Simulation summary

Task: estimate the HSE06 result for O interstitial in the interfacial region of Al₂O₃ on Ga-terminated (001) GaAs (0.5 Å into the GaAs from interface 2, the lower cation-terminated (001) face of GaAs against Al2O3, bonded to 1 As + 1 Ga at charge 0, bonded to 1 Al + 2 Ga at charge -2) (remark: one site in one model).
Answer: net spin moment (charge state 0) 0.00 μB, length of the O atom's shortest bond, to As (charge state 0) 1.740 Å and intrinsic atomic orbital (IAO) charge of the O atom (charge state 0) -0.78 e

Q: What does HSE06 give for a-La₂O₃/a-HfO₂ interface with a nearby oxygen vacancy (2.2 Å deep in the a-HfO₂ layer measured from interface 2, bonded to 4 Hf) (remark: one site in one model)?
A: The net spin moment (charge state -2) is 0.00 μB and the shortest distance across the vacancy, Hf-Hf (charge state -2) is 3.29 Å.